DFT results

According to EAM (force field), intermetallic Mo2Fe (0 0 1) in No. 69 (thickness t = 19.3 Å) has a surface energy per unit area of 2.41 J/m². According to DFT (PBEsol), intermetallic IrFe2Ni in No. 123 has a cell volume per atom of 12.0 Å3/atom. At the DFT (PBE) level, the V_Ge× defect in GeSi2C2Sn in No. 156 (24-atom supercell) shows a mean radial displacement of the defect's first coordination shell (positive outward) of -0.435 Å and a maximum host-atom displacement of 0.483 Å. At the DFT (PBE) level, TiInO3 in R3c shows a cell volume per atom of 12.0 Å3/atom. At the DFT (PBE) level, FeYAsS in No. 129 shows a DOS near E_F (about ±0.2 eV) of 0.570 states/eV per atom, a spin polarization P close to the Fermi level of -52.33 % and a maximum spin magnetic moment on a single atom of 1.869 μB. At the revPBE level, a thin film exposing the (111) face of nickel diarsenide (about 10 Å thick, with bismuth in place of the outermost arsenic) shows a DOS near E_F (about ±0.2 eV) of 0.654 states/eV per atom. At the DFT (PBEsol) level, the S_Co× defect in nickel cobalt sulfide in No. 141 (28-atom supercell) shows a DOS near E_F (about ±0.4 eV) of 0.460 states/eV per atom. According to DFT (PBEsol), BaSrZr2O6 (barium strontium zirconium oxide) in No. 121 (remark: doubtful) has an orientationally averaged effective hole mass (harmonic average) of 2.418 m0. At the DFT (PBEsol) level, N substituting for O (site 3 of 4) in BaSrTi2O6 in P4mm (1 in 18) shows an a-axis lattice constant of 3.941 Å, a cell parameter along the c axis of 7.975 Å, a doped-site bond distance d_avg, averaged over the 2 nearest neighbours of 1.979 Å and a relative change in volume per atom of 0.644 %. According to DFT (PBEsol), GeSiC (11-20) in No. 156 (thickness t = 6.6 Å) has a DOS near E_F (about ±0.2 eV) of 0.210 states/eV per atom. At the SCAN level, the Bi_Pb defect in PbSiGe2 in No. 160 (1 out of 7) (remark: doubtful: it includes the strain energy of another functional's geometry) shows a substitution energy E_sub of 0.30 eV. At the DFT (PBE) level, the (100) surface of Sc5AlN6 in C2/m (9.4 Å film) shows an ionization potential (IP) of 3.26 eV. At the PET-MAD-S 1.6 (machine-learned potential) level, Zr2Mo3WN6 in Cm shows a bulk modulus B of 261 GPa. According to PW91, elemental silver in No. 225 (remark: doubtful) has a DOS near E_F (about ±0.4 eV) of 0.266 states/eV per atom. According to RPBE, the V_Y× defect in yttrium tantalate in No. 4 (24-atom supercell) has a total magnetic moment per cell of 1 μB and a maximum spin magnetic moment on a single atom of 0.382 μB. At the optB88-vdW level, a two-dimensional structure of Bi4O4Cl3Br in No. 38 (thickness of 2 layers) shows a cleavage energy of 0.47 J/m².